Pt3As2 (C2/c) was studied in DFT-r2SCAN, where its width of the hyperbolic region equals 0.00 eV and its average imaginary part of the interband relative permittivity (800–2500 nm) equals 52. CaLaPt2Si2 (P-3m1) was studied in DFT-r2SCAN, where its width of the hyperbolic region equals 0.11 eV and its average imaginary part of the interband relative permittivity (800–2500 nm) equals 27. Within DFT-r2SCAN, Mg2Ag5Ga5 (C2/m) is found to have a width of the hyperbolic region of 0.00 eV and an average imaginary part of the interband relative permittivity (800–2500 nm) of 61. Within DFT-r2SCAN, ScGa (I41/amd) is found to have a width of the hyperbolic region of 0.00 eV and an average imaginary part of the interband relative permittivity (800–2500 nm) of 28. Cu5Ga3 (Cmcm) was studied in DFT-r2SCAN, where its width of the hyperbolic region equals 0.00 eV and its average imaginary part of the interband relative permittivity (800–2500 nm) equals 36. Pd7InSb2P2 (I4/mmm) was studied in DFT-r2SCAN, where its width of the hyperbolic region equals 0.00 eV and its average imaginary part of the interband relative permittivity (800–2500 nm) equals 45. Ba2MgPd2 (C2/m) was studied in DFT-r2SCAN, where its width of the hyperbolic region equals 0.00 eV and its average imaginary part of the interband relative permittivity (800–2500 nm) equals 28. Pd2AgGe4 (R-3m) was studied in DFT-r2SCAN, where its width of the hyperbolic region equals 0.00 eV and its average imaginary part of the interband relative permittivity (800–2500 nm) equals 46. Within DFT-r2SCAN, NiPd4Al5 (P4/mmm) is found to have a width of the hyperbolic region of 0.00 eV and an average imaginary part of the interband relative permittivity (800–2500 nm) of 3.9. Mn2Pd4AlSn (R-3m) was studied in DFT-r2SCAN, where its width of the hyperbolic region equals 0.00 eV and its average imaginary part of the interband relative permittivity (800–2500 nm) equals 26. Within DFT-r2SCAN, Sc5HfCu6 (Cmmm) is found to have a width of the hyperbolic region of 0.00 eV and an average imaginary part of the interband relative permittivity (800–2500 nm) of 29. Zr3Al (I4/mmm) was studied in DFT-r2SCAN, where its width of the hyperbolic region equals 0.00 eV and its average imaginary part of the interband relative permittivity (800–2500 nm) equals 48.